Calculated properties

1. monoclinic CaEuSn4 in P2/m: r2SCAN meta-GGA density of states within about 0.4 eV of the Fermi level 0.346 states/eV per atom, spin polarisation near the Fermi level 68.70 %, highest zone-centre vibration of the computed cell 169.9 cm⁻¹, largest spin moment on one atom 6.970 μB, energy of mixing from CaSn2 and EuSn2 in the P-3m1 structure 0.305 meV/atom
2. tetragonal MoRu3Al2 in P4/mmm: HSE06 hybrid DFT density of states within about 0.4 eV of the Fermi level 0.352 states/eV per atom
3. rhombohedral WTe3Se8 in R-3m: SCAN+rVV10 density of states within about 0.4 eV of the Fermi level 0.356 states/eV per atom
4. monoclinic Ca3NbO4 in P2/c: WC density of states within about 0.4 eV of the Fermi level 0.176 states/eV per atom
5. W2CuRuIr2Rh2 in C222: DFT-LDA density of states within about 0.4 eV of the Fermi level 0.671 states/eV per atom
6. monoclinic YCoNi3Sn in P2/m: DFT (PBEsol) density of states within about 0.4 eV of the Fermi level 0.972 states/eV per atom, shear modulus (Hill average) 72.49 GPa, Young's modulus (Hill average) 188.1 GPa, highest zone-centre vibration of the computed cell 321.7 cm⁻¹, energy of mixing from YNi4Sn and YCo4Sn in the Cmmm structure 1.441 meV/atom, Poisson's ratio (Hill average) 0.297
7. orthorhombic CaMgAu2Sn in F222: HSE06 hybrid DFT density of states within about 0.4 eV of the Fermi level 0.431 states/eV per atom
8. rock-salt TiN in Fm-3m: DFT (PBEsol) density of states within about 0.4 eV of the Fermi level 0.409 states/eV per atom, shear modulus (Hill average) 204.8 GPa, Young's modulus (Hill average) 500.6 GPa, elastic constant C11 660.7 GPa, elastic constant C12 119.7 GPa, elastic constant C44 169.8 GPa; vs experiment: shear modulus 192 GPa (cubic), Young's modulus 350 GPa, C11 625 GPa (cubic), C12 165 GPa (cubic), C44 170 GPa (cubic)